{"formula": "tetragonal zirconium vanadium phosphide ZrVP", "sg": "I4/mmm", "xc": "SevenNet-l3i5 (machine-learned potential)", "formation enthalpy [eV/atom]": -1.14}
{"formula": "Ruddlesden-Popper Cd2Cl7Rb3", "xc": "r²SCAN+rVV10", "formation enthalpy [eV/atom]": -1.90}
{"formula": "tetragonal barium copper tin germanide BaCuSnGe2", "sg": "I4mm", "xc": "MACE-MPA-0 (machine-learned potential)", "formation enthalpy [eV/atom]": -0.35}
{"formula": "trigonal hafnium niobium platinum sulfide HfNbPtS6", "sg": "P3m1", "xc": "DFT (LDA)", "remark": "doubtful: it includes the strain energy of another functional's geometry", "formation enthalpy [eV/atom]": -1.11}
{"formula": "trigonal AsSbSr", "sg": "P3m1", "xc": "DFT-r2SCAN", "formation enthalpy [eV/atom]": -0.69}
{"formula": "orthorhombic tantalum titanium silicide TaTiSi", "sg": "Cmcm", "xc": "BLYP", "remark": "doubtful: it includes the strain energy of another functional's geometry", "formation enthalpy [eV/atom]": -0.33}
{"formula": "AlPdNiIn", "sg": "F-43m", "xc": "SOGGA11", "formation enthalpy [eV/atom]": -0.45}
{"formula": "rhombohedral hafnium niobium nitride Hf3NbN3", "sg": "R3m", "xc": "optB88-vdW", "remark": "doubtful: it includes the strain energy of another functional's geometry", "formation enthalpy [eV/atom]": -1.61}
{"formula": "orthorhombic AsCdSbSn", "sg": "I212121", "xc": "DFT-PBEsol", "formation enthalpy [eV/atom]": -0.02}
{"formula": "trigonal As2B3Sb", "sg": "P3m1", "xc": "DFT-r2SCAN", "remark": "doubtful: it includes the strain energy of another functional's geometry", "formation enthalpy [eV/atom]": 0.10}
{"formula": "tetragonal intermetallic TaAgNiCu", "sg": "I-4m2", "xc": "optB88-vdW", "formation enthalpy [eV/atom]": 0.20}
{"formula": "orthorhombic GeHfO8Pb2", "sg": "Imm2", "xc": "DFT-r2SCAN", "formation enthalpy [eV/atom]": -1.80}